Computed values

## ordered Sn0.2Si0.8 (R3m)
r2SCAN meta-GGA results
average volume per atom: 22.8 A^3/atom

## Ge2S2SeSn2Te (Pm), -0.8% uniaxial deformation along [001]
PBE0@PBE results
remark: doubtful: the k-points may have missed a band edge, or a crossing of bands
theoretical direct band gap: 1.581 eV

## Mn-Fe-Ni compound MnFe2Ni9 (P4/mmm), biaxially strained by +3% in the (110) plane, cell otherwise fixed
DFT (PBE) results
theoretical VBM–CBM gap: 0.00 eV

## h-BN (P63/mmc), +2% biaxial strain in the (0001) plane
DFT-LDA results
energy relative to the unstrained structure: 23.29 meV/atom
average in-plane normal stress (+ tensile, − compressive): 20.81 GPa

## Bi2Br2GeZr, two-dimensional (2D) nanosheet
MS2 results
remark: doubtful
N(E) within ~0.2 eV of EF: 0.477 states/eV per atom

## AgAuPdSn (Pm)
WC results
remark: doubtful: it includes the strain energy of another functional's geometry
ΔHf: -0.23 eV per atom

## ZrTiSi4 (Amm2), +2.4% biaxial strain in the (001) plane
PW91 results
N(E) within ~0.2 eV of EF: 0.267 states/eV per atom

## Y-Sc-Ni-Ga compound YScNi2Ga10 (Pmmm)
PET-OMat-S (machine-learned potential) results
ΔHf: -0.44 eV per atom

## Sc2SeTe2 (R3m)
DFT-LDA results
average volume per atom: 26.4 A^3/atom

## SnSiO4 (Cmmm), +4.5% shear strain between [001] and [010]
DFT-LDA results
frequency of the lowest Γ-point optical mode (negative values denote imaginary frequencies): 134.9 cm⁻¹
average high-frequency dielectric constant: 4.040
mean long-wavelength refractive index: 2.010

## In2GaAl3N6 (Cm)
PET-OMat-S (machine-learned potential) results
remark: without LO-TO splitting
highest optical phonon frequency at Γ: 734 cm⁻¹

## PbBi2TiO6 (R32), at 6 GPa
DFT (PBE) results
average volume per atom: 15.7 A^3/atom

## PdTeSe (P21/c), -0.8% uniaxial strain along [001]
SevenNet-0 (machine-learned potential) results
remark: doubtful: this method may have relaxed the cell to another structure than the given one
average volume per atom: 22.7 A^3/atom

## Al-Ag compound Al3Ag (Pm-3m)
SCAN results
N(E) within ~0.2 eV of EF: 0.346 states/eV per atom
average electron speed at the Fermi level: 12.97 10⁵ m/s

## ordered InSe0.25S0.75 (P3m1)
DFT-LDA results
electron effective mass: 0.11 m_0

## In3GaSe4 (Pm), -3.6% uniaxial strain along [100]
revPBE+D3(BJ) results
theoretical VBM–CBM gap: 0.61 eV

## AlB3P4 (Pmm2)
HSE06@PBE results
theoretical VBM–CBM gap: 0.81 eV

## Mn-Ni-Co compound Mn2NiCo (Pmm2)
DFT-LDA results
total magnetic moment per atom: 0.03 Bohr magnetons per atom

## Al2MgO6Si (P-3m1), biaxially strained by -1.5% in the (0001) plane
LDA (VWN) results
directional harmonic mean hole mass ⟨1/mh*⟩⁻¹: 1.229 m_0

## MnFePtCo5 (Pmmm), +2% uniaxial strain along [010], other dimensions held
SCAN results
total magnetic moment per atom: 2.03 Bohr magnetons per atom

## Ga2O7Si2 (Fd-3m), pressurized to 6 GPa
DFT (PBEsol) results
lattice parameter a: 9.074 Å
D_calc: 5.470 g/cm^3
avg. NN distance rNN: 1.809 Å

## lead lanthanum titanium oxide PbLa2TiO6 (R32), pressurized to 6 GPa
r2SCAN meta-GGA results
lattice parameter a: 6.073 Å
c lattice constant: 15.14 Å
D_calc: 6.477 g/cm^3
avg. NN distance rNN: 2.088 Å
mean distance d_avg of the 6 nearest atoms from the La site: 2.385 Å

## W-Mo compound W5Mo (Cmmm), -2% uniaxial deformation along [100]
DFT (PBE) results
remark: doubtful: the k-mesh, or the interpolation on it, may be too coarse
N(E) within ~0.2 eV of EF: 0.511 states/eV per atom

## HfZrTi2O8 (Cm), -3% uniaxial strain along [010], other dimensions held
HSE06 hybrid DFT results
theoretical VBM–CBM gap: 5.15 eV

## tungsten tin sulfide WSnS4 (P-6m2)
r2SCAN meta-GGA results
remark: doubtful: the gap is so narrow that the bands may be crossed or inverted
theoretical direct band gap: 1.308 eV

## Ge4SeSnTe4 (Cm), biaxially strained by -3% in the (100) plane
HSE06 hybrid DFT results
remark: doubtful
theoretical VBM–CBM gap: 0.42 eV

## potassium cadmium antimonide KCdSb (P4/nmm)
DFT (PBEsol) results
remark: without LO-TO splitting
highest optical phonon frequency at Γ: 144 cm⁻¹

## Ta4WHfC6 (P3m1)
DFT (PBEsol) results
remark: doubtful: it includes the strain energy of another functional's geometry
ΔHf: -0.59 eV per atom

## ordered NiSe0.5S0.5 (P-6m2)
DFT-LDA results
remark: doubtful: the average over energy may be far from the value at the Fermi level itself, and can even change the other way
N(E) within ~0.2 eV of EF: 0.608 states/eV per atom

## Ni-Pt compound Ni3Pt (Pm-3m), at the lattice parameters of Ni3Fe
DFT (PBE) results
N(E) within ~0.2 eV of EF: 1.567 states/eV per atom
spin polarisation near the Fermi level: -49.54 %
maximum site-projected spin moment: 0.538 Bohr magnetons

## ordered Ge0.6Si0.4 (R3m), biaxially strained by -1.6% in the (0001) plane
DFT (PBE) results
theoretical direct band gap: 0.604 eV

## Al2NP (P3m1), biaxially strained by +1.2% in the (10-10) plane
PET-MAD-S 1.6 (machine-learned potential) results
energy relative to the unstrained structure: 3.476 meV/atom
average in-plane normal stress (+ tensile, − compressive): 3.051 GPa